Calculated properties

DD-PBE0 on HSE06 geometries gives vanadium (V, which isn't a vacancy) on Al's site in wurtzite AlN [P63mc] (charge -1, spin 3/2, about C1 symmetry, nucleus: Al with 4 N at 1.84 to 1.90 Å, 3.13 Å from the atom with the most spin) a ²⁷Al nuclear quadrupole coupling constant (NQCC) of -3.98 MHz and an atomic spin population (Voronoi partitioning) of 0.008 electrons.

HSE06 gives La on the Al site paired with Ga on the Al site (LaAl–GaAl) in alpha-aluminum oxide [R-3c] (charge -1, spin 1/2, about C1 symmetry, nucleus: Al with 6 O at 1.84 to 1.98 Å, 3.67 Å from the atom with the most spin) (remark: this charge is never the stable one; the sign means little, as η is near 1) a ²⁷Al nuclear quadrupole coupling constant (NQCC) of -2.82 MHz and an asymmetry of the EFG tensor of 0.97.